Relaxed structures from a DFT study of Mg on W's site at the 1/2⟨111⟩ 71° mixed dislocation in W (Im-3m)

They can include metastable forms and reference structures, such as a clean host or a free molecule. Learned potentials proposed many of the starting structures, and made any amorphous part.

The defect in the dipole's cell (MgW608), relaxed in PBEsol with the first 426 atoms held:
609
Lattice="37.532 0 -0.4553 1.2473 31.2353 0.4388 0 0 8.1959" pbc="T T T"
W 36.922 8.81 -0.157
W 33.022 10.916 -0.154
W 36.726 13.341 -0.213
W 25.342 1.913 -0.13
W 33.29 2.059 -0.055
W 29.279 4.149 -0.1
W 21.42 4.219 -0.142
W 37.208 4.397 -0.07
W 25.363 6.362 -0.116
W 33.159 6.452 -0.11
W 17.566 6.561 -0.118
W 29.231 8.595 -0.12
W 21.526 8.669 -0.101
W 25.385 10.83 -0.106
W 17.797 11.057 -0.054
W 29.192 13.066 -0.135
W 21.614 13.177 -0.065
W 37.399 0.061 0.01
W 13.908 8.953 -0.039
W 6.756 9.249 0.12
W 10.371 11.446 0.058
W 2.994 11.273 0.212
W 26.29 24.372 0.174
W 22.369 26.709 0.159
W 22.564 31.059 0.244
W 3.523 6.744 0.343
W 26.559 28.706 0.284
W 30.724 26.583 0.443
W 30.574 30.956 0.372
W 3.838 2.419 0.469
W 34.691 28.949 0.456
W 7.907 4.784 0.565
W 35.304 20.107 0.642
W 34.958 24.601 0.555
W 20.04 2.066 0.737
W 11.978 2.424 0.666
W 35.546 11.012 0.735
W 35.432 15.554 0.689
W 31.661 17.626 0.715
W 31.445 22.164 0.694
W 27.98 1.911 0.811
W 24.043 4.155 0.781
W 31.907 4.207 0.823
W 16.131 4.413 0.751
W 27.957 6.356 0.797
W 20.171 6.474 0.792
W 35.771 6.537 0.798
W 12.288 6.76 0.789
W 24.091 8.611 0.802
W 31.803 8.641 0.783
W 16.423 8.842 0.838
W 27.934 10.818 0.79
W 20.313 10.959 0.836
W 24.13 13.098 0.822
W 31.718 13.124 0.751
W 27.919 15.289 0.785
W 24.166 17.601 0.849
W 27.91 19.725 0.782
W 35.968 2.169 0.872
W 12.826 11.303 0.92
W 20.399 15.504 0.876
W 24.369 22.143 0.865
W 9.076 9.259 1.008
W 1.271 26.945 0.972
W 5.451 11.428 1.072
W 1.678 13.475 1.123
W 1.591 18.018 1.079
W 25.101 26.576 1.12
W 21.138 28.942 1.104
W 1.912 8.925 1.174
W 25.244 30.956 1.188
W 2.36 4.516 1.311
W 6.277 6.861 1.318
W 29.261 28.708 1.277
W 33.258 31.059 1.315
W 2.561 0.18 1.399
W 6.558 2.53 1.437
W 29.542 24.377 1.395
W 33.459 26.722 1.402
W 37.383 29.07 1.386
W 37.806 20.226 1.523
W 33.908 22.313 1.539
W 37.581 24.701 1.46
W 14.682 2.297 1.61
W 10.719 4.663 1.593
W 34.229 13.221 1.635
W 37.92 15.684 1.569
W 34.142 17.763 1.59
W 30.37 19.81 1.641
W 22.698 1.971 1.667
W 30.627 1.967 1.747
W 26.66 4.128 1.707
W 18.784 4.309 1.671
W 34.549 4.293 1.742
W 22.768 6.404 1.702
W 30.556 6.389 1.712
W 14.949 6.658 1.708
W 26.66 8.584 1.707
W 18.968 8.748 1.732
W 34.368 8.715 1.682
W 30.483 10.849 1.685
W 22.843 10.88 1.731
W 26.659 13.057 1.709
W 30.436 15.331 1.663
W 26.661 17.521 1.716
W 26.745 21.979 1.705
W 11.452 9.096 1.848
W 15.3 11.17 1.795
W 19.111 13.28 1.779
W 22.894 15.396 1.759
W 22.994 19.936 1.793
W 7.911 11.514 1.931
W 23.532 24.479 1.924
W 4.376 9.074 2.019
W 4.16 13.613 1.998
W 23.842 28.814 2.048
W 19.877 31.177 2.043
W 0.517 11.131 2.072
W 27.912 26.455 2.149
W 27.909 30.916 2.146
W 0.861 6.637 2.158
W 31.981 28.82 2.245
W 35.952 31.177 2.249
W 1.129 2.289 2.257
W 5.096 4.655 2.27
W 36.144 26.841 2.329
W 9.261 2.533 2.429
W 36.43 22.428 2.415
W 32.297 24.494 2.371
W 17.369 2.176 2.541
W 9.531 6.867 2.54
W 36.726 13.341 2.519
W 32.94 15.429 2.542
W 36.627 17.897 2.471
W 32.826 19.965 2.501
W 25.342 1.913 2.602
W 29.279 4.149 2.632
W 21.42 4.219 2.59
W 13.451 4.529 2.555
W 25.363 6.362 2.616
W 33.159 6.452 2.622
W 17.566 6.561 2.614
W 29.231 8.595 2.612
W 21.526 8.669 2.631
W 36.922 8.81 2.575
W 25.385 10.83 2.626
W 33.022 10.916 2.578
W 29.192 13.066 2.597
W 25.4 15.314 2.639
W 29.167 17.53 2.582
W 29.065 21.989 2.593
W 37.399 0.061 2.742
W 33.29 2.059 2.677
W 37.208 4.397 2.662
W 13.908 8.953 2.693
W 17.797 11.057 2.678
W 21.614 13.177 2.667
W 21.683 17.723 2.705
W 25.449 19.793 2.655
W 10.371 11.446 2.79
W 2.529 29.18 2.769
W 6.756 9.249 2.852
W 2.994 11.273 2.944
W 2.88 15.809 2.904
W 26.289 24.372 2.905
W 22.369 26.709 2.891
W 26.559 28.706 3.016
W 22.564 31.059 2.976
W 3.523 6.744 3.075
W 30.574 30.956 3.104
W 3.838 2.419 3.201
W 30.724 26.583 3.175
W 34.69 28.949 3.188
W 7.907 4.784 3.297
W 34.958 24.601 3.287
W 11.978 2.424 3.398
W 35.432 15.554 3.421
W 31.661 17.626 3.447
W 35.304 20.107 3.374
W 31.445 22.164 3.426
W 27.98 1.911 3.543
W 20.04 2.066 3.469
W 24.043 4.155 3.513
W 16.131 4.413 3.483
W 27.957 6.356 3.529
W 20.171 6.474 3.524
W 35.771 6.537 3.53
W 12.288 6.76 3.521
W 24.091 8.611 3.534
W 31.803 8.641 3.515
W 27.934 10.818 3.522
W 35.546 11.012 3.467
W 31.718 13.124 3.483
W 27.919 15.289 3.517
W 27.909 19.725 3.514
W 35.968 2.169 3.604
W 31.907 4.207 3.555
W 16.423 8.842 3.57
W 20.313 10.959 3.568
W 24.13 13.098 3.554
W 20.399 15.504 3.608
W 24.166 17.601 3.581
W 24.369 22.143 3.597
W 9.076 9.259 3.741
W 12.826 11.303 3.652
W 1.271 26.945 3.704
W 5.451 11.428 3.804
W 1.591 18.018 3.811
W 21.138 28.942 3.835
W 1.912 8.925 3.906
W 1.678 13.475 3.855
W 25.101 26.576 3.852
W 25.244 30.956 3.92
W 2.36 4.516 4.043
W 6.277 6.861 4.05
W 29.261 28.708 4.009
W 33.258 31.059 4.047
W 2.561 0.18 4.131
W 29.542 24.378 4.127
W 33.459 26.722 4.134
W 37.383 29.07 4.118
W 6.558 2.53 4.169
W 37.581 24.701 4.192
W 14.682 2.297 4.342
W 10.719 4.663 4.325
W 37.92 15.684 4.301
W 34.142 17.763 4.322
W 37.806 20.226 4.255
W 33.908 22.313 4.271
W 22.698 1.971 4.399
W 26.66 4.128 4.439
W 18.784 4.309 4.403
W 22.768 6.404 4.434
W 30.556 6.389 4.444
W 14.949 6.658 4.44
W 26.66 8.584 4.439
W 34.368 8.715 4.414
W 30.483 10.849 4.417
W 26.659 13.057 4.441
W 34.229 13.221 4.367
W 30.436 15.331 4.395
W 26.661 17.521 4.448
W 30.37 19.81 4.373
W 26.745 21.979 4.436
W 30.627 1.967 4.479
W 34.549 4.293 4.474
W 18.968 8.748 4.464
W 22.843 10.88 4.463
W 15.3 11.17 4.526
W 19.111 13.28 4.511
W 22.894 15.396 4.491
W 22.995 19.936 4.525
W 11.452 9.096 4.58
W 7.911 11.514 4.663
W 4.16 13.613 4.73
W 23.532 24.479 4.656
W 4.376 9.074 4.751
W 0.517 11.131 4.804
W 23.842 28.814 4.78
W 19.877 31.177 4.775
W 0.861 6.637 4.89
W 27.912 26.455 4.881
W 27.908 30.916 4.878
W 1.129 2.289 4.989
W 5.096 4.655 5.002
W 31.981 28.82 4.977
W 35.952 31.177 4.981
W 36.43 22.428 5.147
W 32.297 24.494 5.102
W 36.144 26.841 5.061
W 9.261 2.533 5.161
W 36.627 17.897 5.203
W 32.826 19.965 5.233
W 25.342 1.913 5.334
W 17.369 2.176 5.273
W 21.42 4.219 5.322
W 13.451 4.529 5.287
W 25.363 6.362 5.348
W 17.566 6.561 5.346
W 9.53 6.866 5.272
W 29.231 8.595 5.344
W 36.922 8.81 5.307
W 33.022 10.916 5.31
W 29.192 13.066 5.329
W 36.726 13.341 5.251
W 32.94 15.429 5.274
W 29.167 17.53 5.314
W 29.065 21.989 5.325
W 33.29 2.059 5.409
W 29.279 4.149 5.364
W 37.207 4.397 5.394
W 33.159 6.452 5.354
W 21.526 8.669 5.363
W 13.908 8.953 5.425
W 25.385 10.83 5.358
W 17.797 11.057 5.41
W 21.614 13.177 5.399
W 25.4 15.314 5.371
W 21.683 17.723 5.437
W 25.449 19.793 5.387
W 37.399 0.061 5.474
W 10.371 11.446 5.522
W 2.529 29.18 5.501
W 6.756 9.249 5.584
W 2.88 15.809 5.636
W 26.29 24.372 5.637
W 22.369 26.709 5.623
W 2.994 11.273 5.676
W 26.559 28.706 5.748
W 22.564 31.059 5.708
W 3.523 6.744 5.807
W 30.574 30.956 5.836
W 3.838 2.419 5.933
W 30.724 26.583 5.907
W 34.69 28.949 5.92
W 7.907 4.784 6.029
W 34.958 24.601 6.019
W 11.978 2.424 6.13
W 35.304 20.107 6.106
W 20.04 2.066 6.201
W 24.043 4.155 6.245
W 16.131 4.413 6.215
W 31.803 8.641 6.246
W 35.546 11.012 6.199
W 31.718 13.124 6.215
W 27.919 15.289 6.249
W 35.432 15.554 6.153
W 31.661 17.626 6.179
W 27.909 19.725 6.246
W 31.445 22.164 6.158
W 27.98 1.911 6.275
W 35.968 2.169 6.336
W 31.907 4.207 6.287
W 27.957 6.356 6.261
W 20.171 6.474 6.256
W 35.771 6.537 6.262
W 12.288 6.76 6.253
W 24.091 8.611 6.266
W 16.423 8.842 6.302
W 27.934 10.818 6.254
W 20.313 10.959 6.3
W 24.13 13.098 6.286
W 20.399 15.504 6.34
W 24.166 17.601 6.313
W 24.369 22.143 6.329
W 12.826 11.303 6.384
W 1.271 26.945 6.436
W 9.076 9.26 6.472
W 5.451 11.428 6.536
W 1.591 18.018 6.543
W 1.912 8.925 6.638
W 1.678 13.475 6.587
W 25.101 26.576 6.584
W 21.138 28.942 6.567
W 29.261 28.708 6.741
W 25.244 30.956 6.652
W 2.36 4.516 6.775
W 6.277 6.861 6.782
W 33.258 31.059 6.779
W 2.561 0.18 6.863
W 6.558 2.53 6.901
W 29.542 24.377 6.859
W 37.581 24.701 6.924
W 33.459 26.722 6.866
W 37.383 29.07 6.85
W 37.92 15.684 7.033
W 37.806 20.226 6.987
W 33.908 22.313 7.003
W 22.698 1.971 7.132
W 14.682 2.297 7.074
W 18.784 4.309 7.135
W 10.719 4.663 7.057
W 34.368 8.715 7.146
W 30.483 10.849 7.149
W 34.229 13.221 7.099
W 30.436 15.331 7.127
W 34.142 17.763 7.054
W 30.37 19.81 7.105
W 30.627 1.967 7.211
W 26.66 4.128 7.171
W 34.549 4.293 7.206
W 22.768 6.404 7.166
W 30.556 6.389 7.176
W 14.949 6.658 7.172
W 26.66 8.584 7.171
W 18.968 8.748 7.196
W 22.843 10.88 7.195
W 26.659 13.057 7.173
W 19.111 13.28 7.243
W 22.894 15.396 7.223
W 26.661 17.521 7.18
W 26.745 21.979 7.169
W 11.452 9.096 7.312
W 15.3 11.17 7.259
W 22.995 19.936 7.257
W 7.911 11.514 7.395
W 23.532 24.479 7.388
W 4.376 9.074 7.483
W 0.517 11.131 7.536
W 4.16 13.613 7.462
W 23.842 28.814 7.512
W 19.877 31.177 7.507
W 0.861 6.637 7.622
W 27.912 26.455 7.613
W 27.909 30.916 7.61
W 1.129 2.289 7.721
W 5.096 4.655 7.734
W 31.981 28.82 7.709
W 35.952 31.177 7.713
W 32.297 24.494 7.835
W 36.144 26.841 7.793
W 9.261 2.532 7.893
W 36.627 17.897 7.935
W 36.43 22.428 7.879
W 17.369 2.176 8.005
W 13.451 4.529 8.019
W 9.531 6.866 8.004
W 32.94 15.429 8.006
W 29.167 17.53 8.046
W 32.826 19.965 7.965
W 25.4 15.314 8.103
W 25.449 19.793 8.119
W 29.065 21.989 8.057
W 21.683 17.723 8.169
W 2.529 29.18 8.234
W 2.88 15.809 8.368
W 6.653 13.707 0.131
W 7.911 0.324 0.568
W 15.943 0.062 0.672
W 16.62 13.394 0.892
W 16.709 17.959 0.936
W 20.522 20.069 0.919
W 9.159 13.717 0.996
W 12.927 15.843 0.956
W 9.163 18.183 1.003
W 5.338 20.392 1.03
W 12.967 20.379 0.969
W 1.453 22.523 1.032
W 16.852 22.492 0.98
W 9.185 22.654 0.992
W 20.873 24.581 1.005
W 13.04 24.815 0.998
W 5.265 24.85 1.004
W 17.036 26.93 1.044
W 9.16 27.111 1.006
W 5.192 29.273 0.968
W 13.123 29.267 1.048
W 5.384 15.907 1.051
W 10.575 0.282 1.526
W 15.422 15.734 1.839
W 19.2 17.847 1.822
W 11.654 13.639 1.864
W 7.901 15.948 1.93
W 11.695 18.137 1.895
W 15.508 20.274 1.88
W 7.882 20.422 1.929
W 19.401 22.397 1.876
W 4.017 22.598 1.932
W 15.653 24.77 1.927
W 7.858 24.882 1.92
W 3.914 27.032 1.892
W 11.781 27.089 1.937
W 7.839 29.33 1.904
W 4.104 18.115 1.963
W 11.73 22.629 1.951
W 19.688 26.826 1.963
W 15.781 29.174 1.978
W 5.246 0.282 2.341
W 13.255 0.182 2.469
W 14.137 13.514 2.74
W 17.911 15.619 2.723
W 10.418 15.926 2.804
W 14.204 18.066 2.778
W 6.631 18.173 2.847
W 18.025 20.185 2.766
W 10.433 20.402 2.82
W 21.912 22.286 2.752
W 6.595 22.644 2.834
W 14.302 22.569 2.815
W 18.255 24.676 2.829
W 2.66 24.788 2.823
W 10.453 24.884 2.831
W 6.543 27.092 2.812
W 10.477 29.326 2.841
W 6.654 13.709 2.863
W 2.798 20.322 2.868
W 14.398 27.016 2.855
W 18.453 29.063 2.904
W 7.912 0.324 3.301
W 15.943 0.062 3.404
W 16.62 13.393 3.624
W 9.16 13.716 3.729
W 12.928 15.843 3.689
W 16.708 17.959 3.669
W 9.165 18.186 3.737
W 20.521 20.068 3.651
W 12.981 20.352 3.715
W 16.847 22.49 3.715
W 9.153 22.655 3.74
W 20.873 24.581 3.738
W 5.264 24.849 3.737
W 13.057 24.842 3.744
W 9.163 27.106 3.74
W 5.192 29.273 3.7
W 5.384 15.907 3.784
W 5.338 20.393 3.764
W 1.453 22.523 3.765
W 17.036 26.932 3.778
W 13.124 29.267 3.781
W 10.576 0.282 4.258
W 11.655 13.639 4.596
W 15.422 15.734 4.569
W 19.2 17.847 4.553
W 11.688 18.136 4.62
W 15.512 20.279 4.605
W 19.399 22.397 4.607
W 11.731 22.629 4.605
W 7.861 24.888 4.645
W 3.914 27.032 4.623
W 7.839 29.329 4.634
W 7.902 15.949 4.66
W 4.104 18.116 4.695
W 7.886 20.416 4.653
W 4.016 22.598 4.663
W 15.655 24.764 4.651
W 19.688 26.826 4.694
W 11.774 27.089 4.661
W 15.782 29.176 4.708
W 5.246 0.282 5.074
W 13.256 0.181 5.201
W 14.137 13.514 5.472
W 17.91 15.619 5.455
W 10.42 15.925 5.538
W 14.207 18.062 5.513
W 18.023 20.183 5.499
W 21.912 22.286 5.485
W 6.542 27.091 5.546
W 6.654 13.709 5.595
W 6.63 18.174 5.58
W 2.798 20.323 5.601
W 10.447 20.429 5.567
W 6.59 22.645 5.568
W 14.27 22.57 5.563
W 18.255 24.677 5.562
W 2.66 24.787 5.556
W 10.469 24.856 5.578
W 14.401 27.02 5.59
W 18.453 29.064 5.637
W 10.478 29.326 5.575
W 7.911 0.323 6.032
W 15.944 0.063 6.136
W 16.62 13.392 6.356
W 12.926 15.844 6.42
W 16.709 17.96 6.4
W 20.521 20.069 6.383
W 12.993 20.328 6.435
W 16.856 22.49 6.439
W 5.193 29.272 6.432
W 9.16 13.718 6.461
W 5.385 15.908 6.515
W 9.161 18.179 6.463
W 5.34 20.392 6.494
W 1.451 22.523 6.497
W 9.125 22.655 6.458
W 20.871 24.581 6.47
W 5.266 24.85 6.467
W 13.073 24.867 6.463
W 17.036 26.93 6.508
W 9.157 27.114 6.465
W 13.123 29.266 6.511
W 10.575 0.283 6.99
W 11.655 13.638 7.328
W 15.42 15.736 7.301
W 19.2 17.847 7.286
W 15.51 20.277 7.342
W 19.397 22.397 7.341
W 7.903 15.952 7.394
W 4.103 18.115 7.427
W 11.691 18.136 7.356
W 7.884 20.419 7.389
W 4.02 22.598 7.394
Mg 11.731 22.631 7.375
W 15.654 24.767 7.386
W 7.86 24.885 7.381
W 19.689 26.826 7.426
W 3.913 27.032 7.355
W 11.777 27.088 7.397
W 15.78 29.172 7.44
W 7.841 29.327 7.368
W 5.245 0.283 7.805
W 13.256 0.18 7.933
W 14.137 13.516 8.204
W 17.91 15.62 8.187
W 14.209 18.057 8.248
W 18.023 20.184 8.231
W 21.914 22.286 8.216
W 10.42 15.926 8.27
W 6.63 18.174 8.312
W 2.799 20.323 8.332
W 10.42 20.379 8.297
W 6.585 22.644 8.305
W 14.331 22.569 8.292
W 18.254 24.677 8.295
W 2.661 24.787 8.288
W 10.438 24.908 8.307
W 14.404 27.023 8.326
W 6.542 27.091 8.278
W 10.478 29.325 8.307
W 18.452 29.063 8.369
